Computed values

According to r2SCAN-D4//ωB97X-D3(BJ), the gas-phase ligand exchange TiBr4 + SiH2Cl2 → TiHBr3 + SiHBrCl2 (remark: not checked against measurements; part of the path wasn't followed, so the barrier may be higher) has a H(TS) − ΣH(isolated reactants) at 298 K for the singlet path of 104.7 kJ mol⁻¹.

According to PW6B95-D3(BJ)//ωB97X-D3(BJ), the gas-phase ligand-exchange reaction VOCl3 + BH3 → VH(O)Cl2 + BH2Cl (remark: not checked against measurements) has a TS enthalpy at 298 K relative to separated reactants (singlet pathway, step 2 of 2) of -28.9 kJ mol⁻¹.